rSCAN predicts that BaMgGe [P4/nmm] has a calculated E_g of 0.00 eV.

HISS+SOC gives a Pb3CdS2Se2(11-20) slab [R-3m, rhombohedral] (4.2 Å thick layer) a calculated E_g of 2.58 eV.

HSE12s predicts that LaIrSn3 [I4mm, tetragonal] has a calculated E_g of 0.00 eV.

HSE06 gives an Y5NiAu4(110) slab [P4/mmm, tetragonal] (5.0 Å thick layer) a calculated E_g of 0.00 eV.

HSE06 predicts that a Zr2TiAu(110) slab [P4/mmm, tetragonal] (4.4 Å thick layer) has a calculated E_g of 0.00 eV.

HSE12s gives wurtzite-stannite Ag2HgGeS4 a calculated E_g of 1.51 eV.

r²SCAN gives a Sc2AsTe(11-20) slab [P63/mmc, hexagonal] (5.9 Å thick layer) a calculated E_g of 0.00 eV.

HSE06 gives AgCu5 [P4/mmm] a calculated E_g of 0.00 eV.

HSE06 gives a Pd8AuSn2(001) slab [Immm, orthorhombic] (12.0 Å thick layer) a calculated E_g of 0.00 eV.

HSE06 gives a (0001) thin film of TiZn3 (≈8 Å thick, Zn → Pt substitution at the outermost Zn sites) a calculated E_g of 0.00 eV.

PBEsol predicts that a WCo2Al(110) slab [P4/mmm, tetragonal] (9.6 Å thick layer) has a calculated E_g of 0.00 eV.

N12-SX predicts that the (10-10) surface of MgZnSSe [P63mc] (3.5 Å film) has a calculated E_g of 3.90 eV.

HSE12s predicts that NbV2 [P63/mmc, hexagonal] has a calculated E_g of 0.00 eV.

PBEsol gives a PdAu2(11-20) slab [R-3m, rhombohedral] (8.5 Å thick layer) a calculated E_g of 0.00 eV.

r²SCAN predicts that a Pd2Au2Bi(100) slab [P4/mbm, tetragonal] (3.6 Å thick layer) has a calculated E_g of 0.00 eV.

HSE06 gives the (10-10) surface of Y6AlSb2 [P-62m] (7.1 Å film) a calculated E_g of 0.00 eV.